Simulation summary

crystal, space group, method, remark, result, experiment
Cr1 Fe1 Mg1 O4, "Imma, #74", DFT-HSE06, -, ε_inf 4.16; real part of the refractive index 2.04; Δn 0.016; optical reflectivity at photon energies below E_g 0.117; high-frequency polarizability α_∞ 9.09 Å³ per formula unit, -
AlSe, P-6m2, r2SCAN and r2SCAN+rVV10, -, ε_inf 5.94; ionic part of the relative permittivity 1.74; real part of the refractive index 2.44; Δn 0.314; optical reflectivity at photon energies below E_g 0.175; high-frequency polarizability α_∞ 7.42 Å³ per formula unit, -
Ag1 F1 Se1 Sn1, "P4/nmm, #129", DFT-HSE06, -, ε_inf 9.42; real part of the refractive index 3.07; Δn 0.609; optical reflectivity at photon energies below E_g 0.259; high-frequency polarizability α_∞ 13.7 Å³ per formula unit, -
LiNO3·3H2O, "Cmcm, #63", r2SCAN and r2SCAN+rVV10, has imaginary modes, ε_inf 2.19; real part of the refractive index 1.48; Δn 0.157; optical reflectivity at photon energies below E_g 0.037; high-frequency polarizability α_∞ 8.20 Å³ per formula unit; highest polar LO phonon frequency 3719 cm-1, "refractive index = 1.523 (single crystal, at 589 nm, greatest principal value)"
Cd3 Hg1 Se4, "P-43m, #215", r2SCAN and r2SCAN+rVV10, -, ε_inf 7.79; ionic part of the relative permittivity 5.35; real part of the refractive index 2.79; Δn 0.000; optical reflectivity at photon energies below E_g 0.223; high-frequency polarizability α_∞ 37.8 Å³ per formula unit, -
Ca2(CO3)F2, Pbcn, DFT-r2SCAN, -, ε_inf 2.59; ionic part of the relative permittivity 11.4; real part of the refractive index 1.61; Δn 0.085; optical reflectivity at photon energies below E_g 0.055; high-frequency polarizability α_∞ 7.72 Å³ per formula unit, "refractive index = 1.59 (brenkite, at 589 nm, middle principal value)"
Al1 Ga1 S1 Se1, "P3m1, #156", r2SCAN and r2SCAN+rVV10, -, ε_inf 5.89; ionic part of the relative permittivity 2.06; real part of the refractive index 2.43; Δn 0.334; optical reflectivity at photon energies below E_g 0.173; high-frequency polarizability α_∞ 13.7 Å³ per formula unit, -
strontium magnesium niobate, "P-3m1, #164", DFT-r2SCAN, has imaginary modes, ε_inf 4.25; real part of the refractive index 2.06; Δn 0.035; optical reflectivity at photon energies below E_g 0.120; high-frequency polarizability α_∞ 23.9 Å³ per formula unit; highest polar LO phonon frequency 856 cm-1, -
Mg3 Ni3 O8 Pt1, "R-3m, #166", DFT-HSE06, -, ε_inf 4.00; real part of the refractive index 2.00; Δn 0.118; optical reflectivity at photon energies below E_g 0.111; high-frequency polarizability α_∞ 17.9 Å³ per formula unit, -
Y2AgF7, R-3m, DFT-HSE06, -, ε_inf 2.33; real part of the refractive index 1.53; Δn 0.012; optical reflectivity at photon energies below E_g 0.043; high-frequency polarizability α_∞ 10.7 Å³ per formula unit, -
Ba4 Mn1 O8 Ru1, "Cmmm, #65", DFT-HSE06, -, ε_inf 4.85; real part of the refractive index 2.20; Δn 0.029; optical reflectivity at photon energies below E_g 0.141; high-frequency polarizability α_∞ 29.0 Å³ per formula unit, -
Cs2TeOF4, Cmcm, DFT-HSE06, -, ε_inf 2.39; real part of the refractive index 1.55; Δn 0.044; optical reflectivity at photon energies below E_g 0.046; high-frequency polarizability α_∞ 13.2 Å³ per formula unit, -
Bi1 O1 Se1, "I4/mmm, #139", DFT-HSE06, -, ε_inf 9.77; real part of the refractive index 3.12; Δn 0.268; optical reflectivity at photon energies below E_g 0.265; high-frequency polarizability α_∞ 11.0 Å³ per formula unit, -
Cr1 F8 H2 Na2, "C2/m, #12", r2SCAN+U and HSE06, -, ε_inf 2.12; ionic part of the relative permittivity 3.63; real part of the refractive index 1.46; Δn 0.018; optical reflectivity at photon energies below E_g 0.035; high-frequency polarizability α_∞ 9.14 Å³ per formula unit, -
barium triselenide, "P-421m, #113", DFT-HSE06, -, ε_inf 6.82; real part of the refractive index 2.61; Δn 0.078; optical reflectivity at photon energies below E_g 0.199; high-frequency polarizability α_∞ 17.7 Å³ per formula unit, -
Ba1 Ge7 P12, "R-3, #148", DFT-HSE06, -, ε_inf 10.6; real part of the refractive index 3.26; Δn 0.250; optical reflectivity at photon energies below E_g 0.282; high-frequency polarizability α_∞ 79.5 Å³ per formula unit, -
Ag2 Ba1 Ge1 Se4, "I222, #23", DFT-HSE06, -, ε_inf 6.62; real part of the refractive index 2.57; Δn 0.227; optical reflectivity at photon energies below E_g 0.194; high-frequency polarizability α_∞ 32.8 Å³ per formula unit, -
Cu11V6O26, P-1, DFT-HSE06, -, ε_inf 4.66; real part of the refractive index 2.16; Δn 0.116; optical reflectivity at photon energies below E_g 0.135; high-frequency polarizability α_∞ 64.2 Å³ per formula unit, -
boron monosulfide, "P-3m1, #164", r2SCAN and r2SCAN+rVV10, -, ε_inf 5.79; ionic part of the relative permittivity 0.49; real part of the refractive index 2.41; Δn 0.636; optical reflectivity at photon energies below E_g 0.171; high-frequency polarizability α_∞ 4.09 Å³ per formula unit, -
double perovskite Ca2CrSbO6, -, DFT-HSE06, -, ε_inf 4.00; real part of the refractive index 2.00; Δn 0.008; optical reflectivity at photon energies below E_g 0.111; high-frequency polarizability α_∞ 13.7 Å³ per formula unit, -
spinel zinc aluminum selenide, -, DFT-HSE06, -, ε_inf 6.91; real part of the refractive index 2.63; Δn 0.000; optical reflectivity at photon energies below E_g 0.201; high-frequency polarizability α_∞ 23.5 Å³ per formula unit, -
Cu1 Hf1 In1 S1 Se2, "Cmcm, #63", DFT-r2SCAN, -, ε_inf 12.0; ionic part of the relative permittivity 41.0; real part of the refractive index 3.46; Δn 0.284; optical reflectivity at photon energies below E_g 0.304; high-frequency polarizability α_∞ 25.1 Å³ per formula unit, -
tristrontium tetraphosphate, "P-1, #2", DFT-HSE06, -, ε_inf 2.57; real part of the refractive index 1.60; Δn 0.023; optical reflectivity at photon energies below E_g 0.053; high-frequency polarizability α_∞ 22.1 Å³ per formula unit, -
C3 Y4, "I-43d, #220", DFT-r2SCAN, -, ε_inf 13.7; ionic part of the relative permittivity 67.9; real part of the refractive index 3.71; Δn 0.000; optical reflectivity at photon energies below E_g 0.331; high-frequency polarizability α_∞ 23.6 Å³ per formula unit, -
K3(B12H12)Br, R-3m, DFT-HSE06, -, ε_inf 2.84; real part of the refractive index 1.69; Δn 0.010; optical reflectivity at photon energies below E_g 0.065; high-frequency polarizability α_∞ 28.9 Å³ per formula unit, -
Ge1 K3 Se3, "C2/m, #12", r2SCAN and r2SCAN+rVV10, -, ε_inf 4.11; ionic part of the relative permittivity 3.78; real part of the refractive index 2.03; Δn 0.032; optical reflectivity at photon energies below E_g 0.115; high-frequency polarizability α_∞ 26.2 Å³ per formula unit, -
Cd1 Mg1 Se2, "P3m1, #156", r2SCAN and r2SCAN+rVV10, -, ε_inf 5.16; ionic part of the relative permittivity 2.80; real part of the refractive index 2.27; Δn 0.003; optical reflectivity at photon energies below E_g 0.151; high-frequency polarizability α_∞ 15.1 Å³ per formula unit, -
Cr2 O6 U1, "P-31m, #162", DFT-HSE06, -, ε_inf 5.87; real part of the refractive index 2.42; Δn 0.069; optical reflectivity at photon energies below E_g 0.173; high-frequency polarizability α_∞ 14.8 Å³ per formula unit, -
Cd1 N3 O6 Rb1, "R3, #146", DFT-r2SCAN, -, ε_inf 2.76; ionic part of the relative permittivity 3.45; real part of the refractive index 1.66; Δn 0.003; optical reflectivity at photon energies below E_g 0.062; high-frequency polarizability α_∞ 13.6 Å³ per formula unit, -
half-Heusler VCoSn, -, DFT-HSE06, -, ε_inf 24.5; real part of the refractive index 4.95; Δn 0.000; optical reflectivity at photon energies below E_g 0.441; high-frequency polarizability α_∞ 10.1 Å³ per formula unit, -
Hf2 O7 Sc2, "C2/m, #12", DFT-r2SCAN, -, ε_inf 3.74; ionic part of the relative permittivity 9.99; real part of the refractive index 1.93; Δn 0.063; optical reflectivity at photon energies below E_g 0.101; high-frequency polarizability α_∞ 18.1 Å³ per formula unit, -
MgBeTe2, P-4m2, DFT-HSE06, -, ε_inf 5.91; real part of the refractive index 2.43; Δn 0.005; optical reflectivity at photon energies below E_g 0.174; high-frequency polarizability α_∞ 16.4 Å³ per formula unit, -